First-principles data

monoclinic HfO2 (P21/c), N on O's site, charge 0, spin 1/2, on the O site with 3 Hf at a mean 2.08 Å, about C1 symmetry, nucleus: Hf with 6 O at 2.04 to 2.23 Å and 1 N at 2.10 Å, 2.1 Å from the atom with the most spin; HSE (remark: this charge is never the stable one; the isotropic part lacks core polarization); hafnium-177 hyperfine interaction tensor eigenvalue closest to zero: -22.3 MHz; ¹⁷⁷Hf HFC principal value A$_{ii}$ (second largest in magnitude): -24.1 MHz; largest-magnitude principal value of the ¹⁷⁷Hf hyperfine tensor: -25.8 MHz
HfSiO4 (I41/amd), vacancy of Hf, charge -1, spin 1/2, about C1 symmetry, nucleus: Hf with 8 O at 2.10 to 2.26 Å, 4.55 Å from the atom with the most spin; HSE (remark: this charge is never the stable one; the isotropic part lacks core polarization); hafnium-177 hyperfine interaction tensor eigenvalue closest to zero: -1.07 MHz; ¹⁷⁷Hf HFC principal value A$_{ii}$ (second largest in magnitude): -1.21 MHz; largest-magnitude principal value of the ¹⁷⁷Hf hyperfine tensor: -1.28 MHz